* LaMoN3 (space group Pmc2_1), +0.8% uniaxial deformation along [010]: PBEsol calculated E_gap 0.30 eV
* HgZnPb2As4 (space group I-4): AM05 calculated E_gap 0.00 eV
* SrMg6Y (space group P4/mmm), on the lattice of CaMg6Y: r2SCAN+SOC calculated E_gap 0.00 eV
* Hg2PCl2 (space group C2/m): MS0 calculated E_gap 1.90 eV
* In3Sn (space group Pm-3m): HISS calculated E_gap 0.00 eV; vs measured: In3Sn (I4/mmm): band gap = 0 eV (a metal, no gap)
* FePO (space group P21/c): HSE06 (remark: doubtful) calculated E_gap 1.64 eV
* SnGeSi4 (space group Imm2): LDA calculated E_gap 0.19 eV
* AgLi2LaP2 (space group P-3m1), -3% uniaxial deformation along [0001]: evGW0@r2SCAN calculated E_gap 0.72 eV
* Hf2Co (space group I4/mcm): HSE06 calculated E_gap 0.00 eV; vs measured: Hf2Co (E9_3, Fd-3m): band gap = 0 eV (a metal, no gap)
* MgV2O6 (space group C2/m), -0.8% biaxial strain in the (010) plane: TM calculated E_gap 2.80 eV
* GaScAl3N5 (space group P1): HSE06 calculated E_gap 4.52 eV
* FrPdH2 (space group Cmcm): HISS calculated E_gap 0.00 eV